compound	space group	case	functional	average volume per atom [Å3/atom]
trigonal Ga3S4	P3m1	no spin	r2SCAN+rVV10	20.6